Computed values

We ran LDA on ScHI2 (space group Cmcm) (remark: doubtful) and found that its average electron effective mass is 1.08 m0. We ran HSEsol on a 2D sheet of orthorhombic ScOBr (space group Pmmn) (number of layers: 2) and found that its average electron effective mass is 1.03 m0. We ran r2SCAN on monoclinic AlNbO4 (space group C2/m) (remark: doubtful) and found that its average electron effective mass is 1.35 m0. We ran HISS+SOC on monoclinic ZnSnAsSb (space group Cc) and found that its average electron effective mass is 0.04 m0. We ran PBEsol+U on CrBO4 (space group I-4) and found that its average electron effective mass is 4.13 m0. When monoclinic K2CdGeSe2S2 (space group C2) is calculated with LDA (remark: doubtful: the result may owe much to the strain of another method's geometry), the average electron effective mass is 0.24 m0. Experimentally, SiO2 (amorphous) has an electron mass of 0.5 m_e (film, tunnelling effective mass, thermally grown thin oxide, Fowler-Nordheim tunnelling). We ran r2SCAN on beta-cristobalite SiO2 (space group Fd-3m) and found that its average electron effective mass is 0.60 m0. When Ag2TeI6 (space group P-31m) is calculated with PBEsol+D3 (remark: doubtful), the average electron effective mass is 0.64 m0.